At the SevenNet-0 (machine-learned potential) level, neutral antisite Fe on the Zn sublattice in Ta4FeZn (space group P4/mcc, no. 124) (relative to the pure elements, supercell of 24 atoms) shows an E_form of -0.44 eV.